| formula | space group | system | measured | functional | remark | static dielectric constant κ |
|---|---|---|---|---|---|---|
| LiYbSe2 | R-3m | - | - | DFT (PBEsol) | - | 18.0 |
| Zr4IrRh3As4 | P-43m | - | - | DFT (PBEsol) | doubtful | 22.8 |
| La2SiO5 | C2/c | -3% biaxial strain in the (001) plane | - | DFT (r2SCAN) | - | 16.9 |
| α-Na2UO4 | - | shear strain of +1.5% between the [100] and [010] directions | - | DFT (r2SCAN) | - | 10.3 |
| CsKCa2Bi2 | P4mm | - | - | DFT (PBEsol) | doubtful | 13.1 |
| BaSiS3 | C2/m | - | - | DFT (PBEsol) | - | 13.9 |
| Ca2TeF2 | P-3m1 | - | - | DFT (LDA) | doubtful | 10.7 |
| BaSCl | C2/m | - | - | DFT (PBEsol) | - | 10.7 |
| rhombohedral UCaO4 | - | - | - | DFT (PBEsol) | - | 19.3 |
| RbIrS2 | P-3m1 | - | - | r²SCAN+D3(BJ) | - | 9.6 |
| SrPb2Se3 | Immm | - | - | DFT (PBEsol) | - | 52.3 |
| Li2O8IBr | I-4m2 | - | - | DFT (PBEsol) | - | 26.7 |
| Mg2ZnO3 | I4/mmm | (100) plane strained biaxially by +1% | - | DFT (PBEsol) | - | 14.6 |
| Sc2Se2Te | Immm | - | - | DFT (PBEsol) | doubtful | 24.5 |
| SbInO3 | Cm | - | - | DFT (PBEsol) | doubtful: it relaxed to a cell whose proportions differ from the given one's by over 8% | 9.9 |
| InAlPAs | Pmm2 | +1.5% uniaxial strain along [001] | - | DFT (PBEsol) | doubtful | 13.3 |
| MgZn2O3 | P3m1 | - | - | DFT (PBEsol) | doubtful | 8.6 |
| AgF2H | R-3m | +2% equibiaxial strain in (0001), other strain components zero | - | DFT (PBEsol) | - | 8.4 |
| Ba2UZnO6 | Fm-3m | (001) plane strained biaxially by +3% | - | DFT (r2SCAN) | - | 33.1 |
| Rb2Sn2SbBi | P3m1 | - | - | DFT (PBEsol) | doubtful | 16.9 |
| Ti4N2O5 | I4cm | - | - | DFT (PBEsol) | - | 46.2 |
| Cd3Be2Te5 | Imm2 | - | - | DFT (PBEsol) | - | 11.0 |
| InYAl2N4 | P3m1 | - | - | DFT (PBEsol) | - | 11.8 |
| ordered Cd0.5Zn0.5S | P-4m2 | - | - | DFT (PBEsol) | - | 9.6 |
| HgMoO4 | P2/c | - | - | DFT (PBEsol) | - | 22.2 |
| CaLa2GeO6 | R-3 | - | - | DFT (PBEsol) | - | 26.5 |
| Mg4CdSnS6 | P2/m | - | - | DFT (PBEsol) | - | 27.9 |
| InBN2 | P3m1 | - | - | DFT (PBEsol) | doubtful | 24.4 |
| GaAl4N5 | I-4 | +2% uniaxial strain along [110] | - | DFT (PBEsol) | - | 8.9 |
| HfOS | P213 | +3% axial strain along [001] at fixed cross-section | - | DFT (r2SCAN) | - | 16.0 |
| cotunnite (PbCl2) | - | - | static permittivity 32.2 (298 K) | DFT (r2SCAN) | - | 33.7 |
| LiBiO3 | R3c | - | - | DFT (PBEsol) | doubtful | 18.1 |